Computed values

Within HISS, neutral W on the Mo site (W_Mo) in MoW₄Nb₂Ta in Pmmm (periodic cell with 32 atoms) is found to have a density of states within about 0.4 eV of the Fermi energy of 0.463 states/eV per atom.